Calculated properties

Task: estimate the r²SCAN result for Sn₆Ge₇Pb₃ (Pm, No. 6).
Answer: density of states within about 0.4 eV of the Fermi energy 0.180 states/eV per atom

Q: What does r²SCAN give for iron (Fm-3m, No. 225) (under uniaxial strain of +1.5% in the [111] direction) (remark: doubtful)?
A: The total magnetic moment per atom is 2.8 μ_B/atom.
In the lab, unstrained Fe (Im-3m) shows a saturation moment per atom of 2.22 μB (bulk).